Relaxed structures from a DFT study of Sb on Ga's site at the coherent twin boundary on (111) in GaP (F-43m); a rotation twin

They can include metastable forms, forms that only their symmetry keeps from distorting, and reference structures, such as a clean host or a free molecule. Many lattices were held, and may come from another functional. Learned potentials proposed many of the starting structures, and made any amorphous part.

A periodic cell with the fault and a point defect at one site (143 Ga, 144 P and 1 Sb atoms), relaxed in r2SCAN:
288
Lattice="11.5961 -6.695 0 0 13.3901 0 0 0 37.8991" pbc="T T T"
P 5.797 -3.345 2.344
P 9.665 -3.346 2.343
P 0 0.002 2.346
P 3.865 0.002 2.346
P 7.73 0.002 2.346
P 1.933 3.349 2.346
P 5.798 3.349 2.346
P 9.662 3.349 2.343
P 0 6.696 2.344
P 3.865 6.696 2.346
P 7.73 6.695 2.343
P 1.933 10.045 2.343
Ga 7.731 -4.462 3.123
Ga 1.933 -1.114 3.132
Ga 5.798 -1.114 3.132
Ga 9.663 -1.115 3.13
Ga 0 2.234 3.132
Ga 3.865 2.233 3.133
Ga 7.731 2.233 3.132
Ga 1.933 5.58 3.132
Ga 5.798 5.581 3.132
Ga 9.663 5.58 3.13
Ga 0 8.929 3.123
Ga 3.865 8.928 3.13
P 7.731 -4.463 5.485
P 1.932 -1.115 5.497
P 5.798 -1.116 5.497
P 9.663 -1.115 5.495
P -0.001 2.232 5.497
P 3.865 2.232 5.498
P 7.731 2.232 5.497
P 1.932 5.58 5.497
P 5.798 5.58 5.497
P 9.663 5.58 5.495
P 0 8.928 5.485
P 3.865 8.927 5.495
Ga 9.659 -5.577 6.277
Ga 3.865 -2.232 6.282
Ga 7.731 -2.235 6.276
Ga 11.595 -2.231 6.282
Ga 1.932 1.116 6.284
Ga 5.798 1.116 6.284
Ga 9.667 1.119 6.276
Ga 3.865 4.464 6.285
Ga 7.732 4.465 6.283
Ga 1.929 7.814 6.276
Ga 5.802 7.814 6.276
Ga -0.001 11.155 6.277
P 7.733 -2.241 8.638
P 11.593 -2.231 8.647
P 1.928 1.113 8.649
P 5.803 1.112 8.649
P 9.673 1.119 8.638
P 3.865 4.469 8.649
P 7.732 4.464 8.648
P 11.593 4.455 8.64
P 1.926 7.817 8.638
P 5.805 7.817 8.638
P 9.655 7.812 8.64
P 3.865 11.156 8.647
Ga 9.664 -3.35 9.443
Ga 5.799 -3.345 9.442
Ga 3.865 -0.003 9.435
Ga 7.749 -0.01 9.415
Ga 1.93 3.349 9.435
Ga 5.8 3.349 9.435
Ga 9.662 3.345 9.443
Ga 0.002 6.695 9.442
Ga 3.866 6.716 9.415
Ga 7.728 6.695 9.443
Ga 11.581 6.686 9.419
Ga 1.931 10.044 9.443
P 9.663 -3.352 11.823
P 5.8 -3.345 11.823
P 3.865 -0.006 11.814
P 7.759 -0.017 11.783
P 1.927 3.349 11.814
P 5.8 3.348 11.815
P 9.661 3.343 11.824
P 0.003 6.695 11.823
P 3.865 6.727 11.783
P 7.727 6.695 11.824
P 11.571 6.68 11.789
P 1.929 10.045 11.823
Ga 5.828 1.096 12.542
Ga 3.863 4.498 12.543
Ga 7.733 -2.234 12.616
Ga 11.592 -2.231 12.615
Ga 1.906 1.1 12.551
Ga 9.666 1.113 12.616
Ga 7.731 4.463 12.616
Ga 11.592 4.461 12.616
Ga 1.932 7.814 12.616
Ga 5.797 7.813 12.616
Ga 9.66 7.808 12.617
Ga 3.864 11.155 12.615
P 1.748 1.01 14.889
P 6 0.992 14.874
P 3.858 4.699 14.875
P 7.751 -2.254 14.985
P 11.593 -2.233 14.985
P 9.69 1.107 14.985
P 11.574 4.448 14.985
P 7.726 4.461 14.985
P 1.924 7.84 14.985
P 5.803 7.838 14.985
P 9.638 7.8 14.985
P 3.863 11.158 14.985
Ga 7.732 -4.465 15.784
Ga 11.545 -4.46 15.782
Ga 5.821 -1.168 15.78
Ga 9.662 -1.117 15.783
Sb 3.877 2.238 15.844
Ga 7.781 2.231 15.778
Ga 1.898 5.625 15.78
Ga 5.821 5.623 15.779
Ga 9.658 5.576 15.782
Ga -0.001 8.93 15.783
Ga 3.863 8.927 15.783
Ga 1.909 12.229 15.782
P 11.592 -4.463 18.153
P 5.792 -1.117 18.151
P 9.66 -1.118 18.151
P 7.723 2.231 18.15
P 11.591 2.231 18.154
P 1.928 5.576 18.151
P 5.793 5.574 18.15
P 9.658 5.577 18.151
P 3.861 8.926 18.151
P 7.726 8.924 18.154
P 1.93 12.272 18.153
P 3.854 2.227 18.542
Ga 9.656 -3.349 18.947
Ga 7.727 -0.002 18.943
Ga 11.591 0 18.946
Ga 9.658 3.346 18.946
Ga 3.861 6.694 18.943
Ga 7.726 6.693 18.946
Ga 11.59 6.693 18.943
Ga 1.927 10.039 18.947
Ga 5.794 10.04 18.946
Ga 3.86 -0.053 19.023
Ga 1.883 3.372 19.023
Ga 5.832 3.368 19.019
P 9.657 -3.344 21.316
P 7.726 0 21.31
P 11.588 0 21.315
P 9.661 3.351 21.314
P 3.862 6.693 21.31
P 7.731 6.694 21.314
P 11.593 6.695 21.31
P 1.931 10.038 21.315
P 5.792 10.038 21.315
P 3.862 -0.037 21.371
P 1.897 3.366 21.372
P 5.824 3.364 21.369
Ga 9.661 -5.576 22.1
Ga 7.723 -2.232 22.101
Ga 11.569 -2.218 22.143
Ga 1.927 1.115 22.11
Ga 5.796 1.114 22.111
Ga 9.658 1.119 22.1
Ga 3.861 4.465 22.111
Ga 7.749 4.475 22.14
Ga 1.927 7.807 22.101
Ga 5.796 7.807 22.1
Ga 3.862 11.131 22.142
Ga 0 11.157 22.1
P 9.662 -5.578 24.468
P 7.726 -2.23 24.469
P 11.58 -2.223 24.499
P 1.927 1.115 24.476
P 5.797 1.115 24.476
P 9.659 1.118 24.468
P 3.863 4.467 24.476
P 7.74 4.471 24.497
P 11.595 4.465 24.468
P 1.929 7.809 24.469
P 5.795 7.809 24.468
P 3.863 11.143 24.498
Ga 7.728 -4.463 25.255
Ga 11.591 -4.462 25.263
Ga 5.796 -1.117 25.263
Ga 9.649 -1.109 25.271
Ga 3.862 2.232 25.258
Ga 7.73 2.233 25.263
Ga 11.593 2.232 25.255
Ga 1.929 5.581 25.263
Ga 5.797 5.581 25.263
Ga 9.671 5.586 25.27
Ga 3.862 8.914 25.271
Ga 1.93 12.272 25.263
P 7.728 -4.462 27.62
P 11.593 -4.462 27.626
P 5.796 -1.115 27.627
P 9.655 -1.111 27.632
P 3.863 2.233 27.623
P 7.729 2.232 27.626
P 11.593 2.233 27.62
P 1.93 5.582 27.627
P 5.796 5.581 27.626
P 9.666 5.584 27.631
P 3.863 8.921 27.632
P 1.93 12.275 27.626
Ga 9.659 -3.346 28.416
Ga 0.001 0.003 28.423
Ga 3.863 0.001 28.415
Ga 7.725 0.003 28.423
Ga 11.593 0.002 28.416
Ga 1.93 3.349 28.415
Ga 5.796 3.349 28.415
Ga 9.662 3.349 28.416
Ga 3.863 6.693 28.423
Ga 7.729 6.697 28.416
Ga 1.93 10.042 28.416
Ga 5.796 10.042 28.416
P 5.798 -3.346 30.793
P 9.663 -3.345 30.792
P 0.001 0.003 30.797
P 3.865 0.002 30.792
P 7.729 0.003 30.797
P 1.932 3.35 30.792
P 5.798 3.35 30.792
P 9.664 3.35 30.792
P 0 6.698 30.793
P 3.865 6.696 30.797
P 7.731 6.698 30.792
P 1.932 10.044 30.792
Ga 7.731 -4.461 31.581
Ga 1.934 -1.114 31.581
Ga 5.797 -1.114 31.581
Ga 9.663 -1.114 31.58
Ga 0 2.235 31.581
Ga 3.865 2.234 31.58
Ga 7.731 2.235 31.581
Ga 1.932 5.581 31.581
Ga 5.799 5.581 31.582
Ga 9.663 5.581 31.58
Ga 0 8.929 31.581
Ga 3.865 8.929 31.581
P 7.731 -4.461 33.944
P 1.933 -1.114 33.944
P 5.798 -1.114 33.944
P 9.664 -1.114 33.944
P 0 2.234 33.944
P 3.866 2.234 33.943
P 7.731 2.234 33.944
P 1.933 5.581 33.944
P 5.799 5.581 33.944
P 9.663 5.581 33.944
P 0 8.929 33.944
P 3.866 8.929 33.944
Ga 9.664 -5.577 34.729
Ga 3.865 -2.229 34.729
Ga 7.731 -2.229 34.729
Ga 1.933 1.118 34.729
Ga 5.798 1.118 34.729
Ga 9.663 1.118 34.729
Ga 0 4.465 34.729
Ga 3.866 4.466 34.729
Ga 7.731 4.466 34.729
Ga 1.933 7.813 34.729
Ga 5.798 7.813 34.729
Ga 0 11.161 34.729
P 9.664 -5.577 37.094
P 3.866 -2.229 37.093
P 7.731 -2.229 37.093
P 1.933 1.118 37.094
P 5.798 1.118 37.094
P 9.663 1.118 37.094
P 0.001 4.465 37.093
P 3.865 4.465 37.094
P 7.73 4.465 37.093
P 1.933 7.813 37.093
P 5.798 7.813 37.094
P 0 11.161 37.094
Ga 5.798 -3.345 37.879
Ga 9.665 -3.345 37.878
Ga 0 0.002 37.88
Ga 3.865 0.002 37.88
Ga 7.731 0.002 37.88
Ga 1.933 3.35 37.88
Ga 5.798 3.349 37.881
Ga 9.663 3.35 37.878
Ga 0.001 6.697 37.879
Ga 3.866 6.697 37.88
Ga 7.731 6.697 37.878
Ga 1.933 10.045 37.878

A periodic cell with the fault and a point defect at one site (143 Ga, 144 P and 1 Sb atoms), relaxed in r2SCAN:
288
Lattice="11.5961 -6.695 0 0 13.3901 0 0 0 37.8991" pbc="T T T"
P 3.873 -0.249 2.235
P 1.702 3.488 2.224
P 9.625 -3.342 2.346
P 0 0.002 2.349
P 7.727 -0.002 2.348
P 11.565 0.025 2.345
P 5.963 3.441 2.264
P 9.678 3.358 2.347
P 3.861 6.694 2.348
P 7.744 6.705 2.347
P 1.919 10.012 2.346
P 5.8 10.008 2.345
Ga 11.537 -4.461 3.138
Ga 5.83 -1.169 3.143
Ga 9.659 -1.118 3.144
Ga 7.775 2.225 3.148
Ga 11.585 2.235 3.145
Ga 1.899 5.636 3.141
Ga 5.813 5.62 3.147
Ga 9.663 5.581 3.145
Ga 3.86 8.925 3.144
Ga 7.723 8.919 3.145
Ga 1.906 12.227 3.14
Sb 3.825 2.219 3.193
P 7.733 -4.463 5.515
P 1.936 -1.111 5.511
P 5.801 -1.116 5.514
P 9.664 -1.115 5.512
P 0.006 2.233 5.51
P 7.735 2.231 5.518
P 1.934 5.58 5.513
P 5.799 5.582 5.517
P 9.666 5.581 5.513
P 0.002 8.929 5.516
P 3.866 8.927 5.512
P 3.882 2.237 5.882
Ga 9.666 -5.577 6.306
Ga 3.866 -2.232 6.306
Ga 7.734 -2.233 6.308
Ga 9.669 1.116 6.309
Ga 0.001 4.465 6.306
Ga 7.735 4.466 6.307
Ga 1.934 7.813 6.307
Ga 5.801 7.815 6.309
Ga 0.002 11.16 6.307
Ga 1.901 1.098 6.374
Ga 5.848 1.09 6.381
Ga 3.868 4.516 6.379
P 9.665 -5.58 8.674
P 3.868 -2.229 8.673
P 7.739 -2.23 8.676
P 1.909 1.103 8.723
P 5.832 1.099 8.729
P 9.669 1.114 8.677
P 0.003 4.465 8.672
P 3.868 4.5 8.727
P 7.734 4.465 8.673
P 1.937 7.817 8.675
P 5.799 7.817 8.676
P -0.001 11.161 8.674
Ga 5.805 -3.343 9.468
Ga 9.667 -3.35 9.467
Ga 3.869 0 9.475
Ga 7.757 -0.011 9.507
Ga 9.667 3.346 9.467
Ga 1.935 3.351 9.475
Ga 5.803 3.35 9.474
Ga 0.008 6.698 9.468
Ga 3.868 6.723 9.506
Ga 7.731 6.7 9.467
Ga 11.579 6.686 9.502
Ga 1.933 10.048 9.467
P 5.802 -3.342 11.847
P 9.667 -3.348 11.847
P 9.665 3.347 11.847
P 0.006 6.697 11.847
P 7.73 6.698 11.846
P 1.933 10.047 11.847
P 3.868 0.001 11.852
P 7.745 -0.004 11.875
P 1.934 3.35 11.852
P 5.801 3.351 11.852
P 3.868 6.71 11.874
P 11.588 6.692 11.871
Ga 9.658 -5.577 12.646
Ga 3.867 -2.23 12.639
Ga 7.736 -2.237 12.647
Ga 1.933 1.117 12.64
Ga 5.803 1.117 12.64
Ga 9.674 1.119 12.647
Ga 0.001 4.465 12.638
Ga 3.867 4.468 12.64
Ga 7.734 4.466 12.638
Ga 11.595 4.459 12.645
Ga 1.931 7.82 12.647
Ga 5.805 7.82 12.646
P 9.662 -5.577 15.008
P 3.867 -2.232 15.002
P 7.733 -2.234 15.009
P 1.934 1.117 15.003
P 5.8 1.117 15.003
P 9.669 1.118 15.009
P 0.001 4.465 15.002
P 3.867 4.465 15.003
P 7.733 4.465 15.002
P 1.932 7.814 15.009
P 5.803 7.814 15.008
P 0.001 11.156 15.008
Ga 7.733 -4.463 15.799
Ga 1.935 -1.116 15.789
Ga 5.799 -1.115 15.789
Ga 9.665 -1.115 15.79
Ga 0.001 2.233 15.789
Ga 3.867 2.232 15.789
Ga 7.733 2.233 15.789
Ga 1.934 5.58 15.789
Ga 5.8 5.581 15.789
Ga 9.665 5.58 15.79
Ga 0.002 8.928 15.799
Ga 3.867 8.928 15.791
P 7.731 -4.464 18.161
P 1.933 -1.117 18.154
P 5.798 -1.116 18.154
P 9.664 -1.116 18.155
P 0 2.232 18.154
P 3.866 2.232 18.154
P 7.731 2.232 18.154
P 1.933 5.579 18.154
P 5.799 5.579 18.154
P 9.664 5.579 18.155
P 0 8.926 18.161
P 3.866 8.927 18.155
Ga 5.797 -3.347 18.942
Ga 9.664 -3.348 18.942
Ga 0.001 0 18.94
Ga 3.865 0 18.94
Ga 7.73 0 18.94
Ga 1.932 3.347 18.94
Ga 5.798 3.347 18.94
Ga 9.663 3.347 18.942
Ga 0.001 6.693 18.942
Ga 3.866 6.694 18.94
Ga 7.731 6.694 18.942
Ga 1.933 10.042 18.942
P 5.799 -3.348 21.306
P 9.664 -3.348 21.306
P 0.001 -0.001 21.305
P 3.866 -0.001 21.305
P 7.731 -0.001 21.305
P 1.933 3.347 21.305
P 5.799 3.347 21.305
P 9.664 3.347 21.306
P 0.001 6.694 21.306
P 3.866 6.694 21.305
P 7.731 6.694 21.306
P 1.934 10.042 21.306
Ga 9.664 -5.58 22.091
Ga 3.866 -2.232 22.091
Ga 7.731 -2.232 22.091
Ga 1.933 1.115 22.091
Ga 5.798 1.115 22.091
Ga 9.664 1.115 22.091
Ga 0.001 4.462 22.091
Ga 3.866 4.462 22.091
Ga 7.731 4.462 22.091
Ga 1.934 7.81 22.091
Ga 5.798 7.81 22.091
Ga 0 11.157 22.091
P 7.73 -2.233 24.456
P 1.932 1.114 24.456
P 5.798 1.114 24.456
P 9.663 1.114 24.456
P 0 4.462 24.455
P 3.865 4.461 24.455
P 7.731 4.462 24.455
P 1.933 7.809 24.456
P 5.798 7.809 24.456
P 9.663 7.809 24.456
P 0 11.157 24.456
P 3.865 11.156 24.455
Ga 5.797 -1.118 25.24
Ga 9.663 -1.118 25.241
Ga -0.001 2.23 25.241
Ga 3.864 2.23 25.241
Ga 7.731 2.23 25.24
Ga 1.932 5.577 25.241
Ga 5.798 5.577 25.24
Ga 9.662 5.577 25.241
Ga -0.001 8.925 25.241
Ga 3.865 8.925 25.241
Ga 7.73 8.924 25.241
Ga 1.933 12.272 25.241
P 11.594 -4.465 27.604
P 5.795 -1.119 27.603
P 9.661 -1.118 27.605
P 3.863 2.229 27.605
P 7.729 2.231 27.603
P 11.595 2.229 27.604
P 1.93 5.575 27.604
P 5.798 5.576 27.603
P 9.662 5.576 27.605
P 3.864 8.923 27.605
P 7.729 8.924 27.604
P 1.932 12.271 27.604
Ga 9.661 -3.35 28.396
Ga 3.863 -0.003 28.397
Ga 7.726 -0.001 28.391
Ga 11.594 -0.002 28.396
Ga 1.931 3.344 28.397
Ga 5.796 3.345 28.396
Ga 9.662 3.345 28.397
Ga 3.863 6.69 28.391
Ga 7.729 6.693 28.397
Ga 1.93 10.039 28.396
Ga 5.797 10.039 28.396
Ga -0.001 13.388 28.392
P 9.659 -3.35 30.773
P 3.862 -0.003 30.774
P 7.722 0 30.764
P 11.592 -0.002 30.773
P 1.929 3.344 30.774
P 5.795 3.344 30.773
P 9.662 3.345 30.774
P 3.862 6.686 30.765
P 7.729 6.693 30.774
P 1.929 10.038 30.773
P 5.795 10.038 30.773
P -0.001 13.388 30.767
Ga 11.592 -4.467 31.56
Ga 5.795 -1.12 31.559
Ga 9.652 -1.114 31.55
Ga 3.862 2.228 31.563
Ga 7.728 2.229 31.559
Ga 11.593 2.229 31.565
Ga 1.929 5.577 31.559
Ga 5.795 5.577 31.559
Ga 9.666 5.579 31.556
Ga 3.862 8.915 31.552
Ga 7.728 8.924 31.565
Ga 1.928 12.27 31.559
P 11.589 -4.465 33.922
P 5.791 -1.122 33.922
P 9.642 -1.109 33.91
P 3.86 2.228 33.928
P 7.727 2.231 33.923
P 11.591 2.229 33.931
P 1.924 5.576 33.922
P 5.795 5.576 33.923
P 9.669 5.582 33.918
P 3.86 8.906 33.911
P 7.726 8.923 33.93
P 1.928 12.268 33.922
Ga 7.722 -2.234 34.715
Ga 11.57 -2.223 34.683
Ga 1.925 1.111 34.708
Ga 5.796 1.111 34.708
Ga 9.656 1.116 34.715
Ga 3.86 4.463 34.708
Ga 7.739 4.468 34.694
Ga 11.593 4.461 34.717
Ga 1.927 7.804 34.715
Ga 5.794 7.804 34.716
Ga 9.66 7.81 34.717
Ga 3.859 11.134 34.686
P 11.558 -2.217 37.038
P 3.858 11.123 37.042
P 7.72 -2.235 37.084
P 1.924 1.111 37.076
P 5.796 1.109 37.076
P 9.654 1.117 37.084
P 3.858 4.465 37.076
P 7.743 4.471 37.055
P 11.592 4.461 37.086
P 1.925 7.805 37.084
P 5.793 7.804 37.085
P 9.658 7.809 37.086
Ga 3.861 -0.041 37.802
Ga 1.891 3.367 37.797
Ga 5.812 3.356 37.818
Ga 9.654 -3.349 37.874
Ga 7.727 -0.005 37.876
Ga 11.586 -0.001 37.873
Ga 9.658 3.347 37.876
Ga 3.859 6.695 37.876
Ga 7.727 6.692 37.876
Ga 11.589 6.692 37.878
Ga 1.926 10.036 37.875
Ga 5.79 10.036 37.873

A periodic cell with the fault and a point defect at one site (143 Ga, 144 P and 1 Sb atoms), relaxed in r2SCAN:
288
Lattice="11.5961 -6.695 0 0 13.3901 0 0 0 37.8991" pbc="T T T"
Sb 11.59 -6.676 0.048
P 9.668 -3.354 2.358
P 3.867 -0.005 2.361
P 7.733 -0.003 2.363
P 1.932 3.342 2.359
P 5.8 3.345 2.359
P 9.664 3.345 2.361
P 0.002 6.69 2.359
P 3.867 6.691 2.362
P 7.735 6.69 2.359
P 1.936 10.04 2.362
P 5.799 10.04 2.36
P 0.005 13.378 2.746
Ga 5.802 -1.119 3.155
Ga 9.665 -1.12 3.153
Ga 3.868 2.229 3.152
Ga 7.731 2.227 3.155
Ga 0.002 2.271 3.227
Ga 9.623 5.55 3.23
Ga 1.935 5.575 3.154
Ga 5.799 5.576 3.154
Ga 0.002 8.922 3.152
Ga 3.869 8.921 3.155
Ga 7.732 8.923 3.151
Ga 1.98 12.243 3.232
P 5.802 -1.124 5.524
P 9.667 -1.117 5.522
P 3.866 2.227 5.519
P 7.728 2.227 5.524
P 1.932 5.578 5.522
P 5.798 5.571 5.523
P 0.002 8.923 5.519
P 3.872 8.922 5.524
P 7.734 8.922 5.519
P 0.002 2.261 5.577
P 9.634 5.557 5.579
P 1.967 12.251 5.581
Ga 7.737 -2.236 6.309
Ga 1.937 1.112 6.319
Ga 5.798 1.108 6.309
Ga 9.662 1.114 6.309
Ga 7.71 4.446 6.349
Ga 0.002 4.484 6.347
Ga 3.863 4.459 6.309
Ga 1.937 7.809 6.309
Ga 5.802 7.803 6.309
Ga 9.663 7.808 6.319
Ga 0.002 11.151 6.319
Ga 3.891 11.14 6.35
P 7.735 -2.238 8.676
P 1.937 1.112 8.684
P 5.798 1.109 8.676
P 9.664 1.113 8.676
P 0.002 4.474 8.702
P 3.865 4.458 8.676
P 7.719 4.45 8.704
P 1.935 7.808 8.676
P 5.801 7.804 8.676
P 9.663 7.807 8.684
P 3.881 11.145 8.705
P 0.002 11.15 8.684
Ga 9.665 -3.35 9.475
Ga 3.87 -0.006 9.476
Ga 7.732 -0.006 9.469
Ga 1.934 3.345 9.475
Ga 5.788 3.336 9.484
Ga 9.663 3.341 9.475
Ga 0.002 6.703 9.483
Ga 3.867 6.69 9.469
Ga 7.73 6.689 9.475
Ga 1.937 10.036 9.475
Ga 5.811 10.031 9.484
Ga 0.002 13.385 9.471
P 7.732 -0.004 11.848
P 3.866 6.691 11.848
P 0.001 13.386 11.848
P 9.665 -3.35 11.852
P 3.867 -0.004 11.852
P 1.934 3.345 11.852
P 5.794 3.341 11.858
P 9.664 3.343 11.851
P 0.001 6.697 11.856
P 7.731 6.691 11.851
P 1.934 10.038 11.852
P 5.804 10.036 11.858
Ga 7.734 -2.234 12.642
Ga 1.933 1.112 12.638
Ga 5.799 1.11 12.642
Ga 9.662 1.114 12.641
Ga 0.001 4.462 12.637
Ga 3.864 4.461 12.642
Ga 7.73 4.459 12.638
Ga 1.936 7.808 12.641
Ga 5.799 7.805 12.642
Ga 9.664 7.807 12.638
Ga 0.001 11.155 12.638
Ga 3.868 11.154 12.637
P 7.732 -2.234 15.004
P 1.933 1.113 15.001
P 5.799 1.112 15.004
P 9.663 1.113 15.004
P 0 4.461 15.001
P 3.865 4.461 15.004
P 7.731 4.46 15.001
P 1.934 7.808 15.004
P 5.798 7.807 15.004
P 9.664 7.808 15.001
P 0 11.156 15.001
P 3.866 11.155 15.001
Ga 5.798 -1.119 15.789
Ga 9.664 -1.118 15.788
Ga 0 2.23 15.786
Ga 3.865 2.229 15.787
Ga 7.731 2.229 15.788
Ga 1.933 5.576 15.789
Ga 5.798 5.576 15.789
Ga 9.663 5.576 15.786
Ga 0 8.925 15.787
Ga 3.866 8.924 15.788
Ga 7.732 8.924 15.787
Ga 1.933 12.271 15.786
P 5.798 -1.118 18.153
P 9.664 -1.118 18.152
P 0 2.229 18.151
P 3.865 2.23 18.151
P 7.731 2.23 18.152
P 1.933 5.577 18.152
P 5.798 5.577 18.152
P 9.664 5.577 18.151
P 0 8.925 18.151
P 3.866 8.925 18.152
P 7.731 8.925 18.151
P 1.933 12.272 18.151
Ga 9.664 -3.35 18.937
Ga 3.865 -0.002 18.937
Ga 7.731 -0.002 18.937
Ga 1.933 3.345 18.937
Ga 5.798 3.345 18.938
Ga 9.664 3.346 18.937
Ga 0 6.693 18.938
Ga 3.866 6.693 18.937
Ga 7.731 6.693 18.937
Ga 1.933 10.041 18.937
Ga 5.798 10.04 18.938
Ga 0 13.388 18.938
P 9.663 -3.349 21.302
P 3.864 -0.001 21.302
P 7.73 -0.001 21.302
P 1.932 3.346 21.302
P 5.797 3.347 21.302
P 9.663 3.347 21.302
P -0.001 6.694 21.302
P 3.865 6.694 21.302
P 7.73 6.694 21.302
P 1.932 10.041 21.302
P 5.797 10.042 21.302
P -0.001 13.389 21.303
Ga 7.73 -2.233 22.087
Ga 1.932 1.115 22.088
Ga 5.797 1.115 22.087
Ga 9.663 1.115 22.087
Ga -0.001 4.462 22.088
Ga 3.864 4.462 22.087
Ga 7.73 4.462 22.088
Ga 1.932 7.81 22.087
Ga 5.797 7.81 22.087
Ga 9.662 7.81 22.088
Ga -0.001 11.157 22.088
Ga 3.864 11.158 22.088
P 9.662 -5.58 24.453
P 3.864 -2.231 24.453
P 7.729 -2.232 24.451
P 11.595 -2.232 24.453
P 1.932 1.116 24.453
P 5.797 1.117 24.45
P 9.663 1.115 24.45
P 3.865 4.463 24.451
P 7.73 4.464 24.453
P 1.931 7.81 24.45
P 5.797 7.812 24.451
P -0.001 11.158 24.453
Ga 7.729 -4.463 25.239
Ga 11.595 -4.464 25.238
Ga 1.931 -1.116 25.239
Ga 5.797 -1.114 25.235
Ga 9.661 -1.116 25.235
Ga 3.864 2.232 25.239
Ga 7.731 2.23 25.235
Ga 11.595 2.231 25.238
Ga 1.933 5.579 25.236
Ga 5.796 5.581 25.235
Ga 9.662 5.579 25.239
Ga 3.863 8.925 25.235
P 7.728 -4.461 27.603
P 1.932 -1.115 27.603
P 5.798 -1.111 27.598
P 9.66 -1.116 27.599
P -0.001 2.232 27.602
P 3.867 2.234 27.603
P 7.733 2.23 27.598
P 1.935 5.579 27.599
P 5.797 5.584 27.598
P 9.663 5.58 27.603
P 0 8.925 27.602
P 3.862 8.925 27.598
Ga 5.79 -3.343 28.384
Ga 9.662 -3.346 28.392
Ga -0.001 0.001 28.395
Ga 3.866 0.001 28.392
Ga 7.73 0.001 28.396
Ga 1.932 3.349 28.392
Ga 9.662 3.347 28.392
Ga 5.804 3.352 28.385
Ga -0.001 6.689 28.386
Ga 3.864 6.696 28.396
Ga 7.729 6.696 28.392
Ga 1.932 10.043 28.392
P 5.781 -3.336 30.757
P 9.66 -3.345 30.768
P 0 0.002 30.774
P 3.867 0.006 30.768
P 7.73 0.002 30.776
P 9.665 3.346 30.768
P 1.935 3.35 30.768
P 5.813 3.358 30.758
P -0.001 6.682 30.761
P 3.865 6.697 30.775
P 7.729 6.7 30.768
P 1.931 10.041 30.769
Ga 7.711 -4.449 31.534
Ga 3.884 2.245 31.536
Ga 0 8.91 31.54
Ga 1.936 -1.116 31.555
Ga 5.795 -1.111 31.563
Ga 9.662 -1.117 31.564
Ga 0 2.237 31.555
Ga 7.734 2.234 31.564
Ga 1.933 5.578 31.564
Ga 5.8 5.584 31.564
Ga 9.66 5.579 31.555
Ga 3.862 8.929 31.564
P 7.702 -4.444 33.889
P 1.938 -1.117 33.921
P 5.796 -1.111 33.931
P 9.662 -1.116 33.932
P 0 2.238 33.921
P 3.891 2.25 33.892
P 7.734 2.233 33.932
P 1.934 5.579 33.932
P 5.8 5.584 33.932
P 9.659 5.579 33.921
P 0 8.903 33.898
P 3.862 8.928 33.931
Ga 9.63 -5.559 34.644
Ga 1.963 1.134 34.649
Ga 3.868 -2.231 34.722
Ga 7.728 -2.228 34.721
Ga 5.8 1.12 34.721
Ga 9.664 1.115 34.722
Ga 0 4.466 34.722
Ga 3.868 4.467 34.721
Ga 7.729 4.464 34.722
Ga 1.932 7.81 34.722
Ga 5.796 7.815 34.722
Ga 0 11.132 34.656
P 2.138 1.227 36.983
P 9.448 7.931 36.975
P 0.003 10.95 36.997
P 3.866 -2.232 37.093
P 7.709 -2.208 37.092
P 5.826 1.126 37.092
P 9.661 1.092 37.093
P 0 4.46 37.093
P 3.886 4.483 37.092
P 7.732 4.464 37.093
P 1.935 7.787 37.092
P 5.768 7.82 37.092
Ga 5.798 -3.346 37.89
Ga 9.637 -3.301 37.885
Ga 3.922 -0.004 37.889
Ga 7.732 0.004 37.891
Ga 5.8 3.35 37.89
Ga 9.637 3.308 37.89
Ga 1.958 3.391 37.886
Ga 0 6.691 37.89
Ga 3.861 6.697 37.891
Ga 7.674 6.692 37.887
Ga 1.962 10.002 37.891
